formula  symmetry  system  theory  result
Li2PbO2  #19  -  MACE-MPA-0 (machine-learned potential)  volume 14.3 A^3/atom
RuNiSi2  P4/mmm  -  SevenNet-l3i5 (machine-learned potential)  lowest optical phonon frequency at Γ (imaginary shown as negative) 122.0 cm-1
orthorhombic perovskite RbNbO3  -  -  PBE0  theoretical Eg^dir 5.102 eV
AlTaO4  I-4m2  -1% biaxial strain in the (001) plane  PET-MAD-S 1.6 (machine-learned potential)  energy relative to the unstrained structure 2.819 meV/atom; mean in-plane stress σ∥ (positive = tensile) -3.970 GPa